Crystal & Symmetry & System & Theory & Remark & Result \\
\hline
CrFe$_{3}$S$_{6}$ & R$\bar{3}$ & - & MACE-MPA-0 (machine-learned potential) & without LO-TO splitting & maximum zone-center phonon frequency (no LO-TO splitting) 287 cm⁻¹ \\
IrPtNi$_{4}$Al$_{6}$ & I4mm & - & PET-OMat-S (machine-learned potential) & - & c$_{44}$ 110.6 GPa; VRH Poisson's ratio 0.361; polycrystalline P-wave velocity 5.356 km/s; v$_{t}$ (polycrystal) 2.499 km/s; Θ$_{D}$ (elastic) 357.4 K \\
Mn3Co2PtNi2 & Fmm2 & -2.4% biaxial strain in the (001) plane & HSEsol & doubtful: the run may have ended in a false, metastable or unconverged electronic or spin state & magnetization M 0.00 μ_B/atom \\
In3AlP2Sb2 & C2 & - & HSE06 & doubtful: it includes the strain energy of another functional's geometry & energy per atom referenced to the Cmm2 atomic arrangement 7.327 meV atom⁻¹ \\
YAuZn$_{4}$ & F$\bar{4}$3m & - & LDA & - & V/N 15.3 Å^3/atom \\
copper cadmium tin selenide & Pmm2 & - & r2SCAN & - & DOS near E$_{F}$ (about ±0.4 eV) 0.158 states/eV per atom; energy per atom referenced to the I$\bar{4}$2m atomic arrangement 32.25 meV atom⁻¹ \\
FeCl2F6 & R-3 & - & rev-vdW-DF2 & - & E$_{f}$ -1.32 eV per atom \\
BaSr$_{2}$CaS$_{4}$ & Cmmm & (001) plane strained biaxially by -1% & MS0 & doubtful & electron band mass 0.45 m_0 \\
La$_{4}$SnSbTe$_{2}$ & P2/m & - & MACE-MPA-0 (machine-learned potential) & - & V/N 35.1 Å^3/atom \\
Ru$_{7}$Ni & Fm$\bar{3}$m & - & r2SCAN & - & computed band gap 0.00 eV \\
RuTeCl & P$\bar{1}$ & ordered, space group P$\bar{1}$, 54% unlike pairs & HSE06 & doubtful: the cells may differ in a second way, such as a distortion that only some of them made, so their differences needn't come from the stated change & computed band gap 1.05 eV \\
Fe$_{4}$CoAl$_{5}$ & P4/mmm & - & BEEF-vdW & - & V/N 11.8 Å^3/atom \\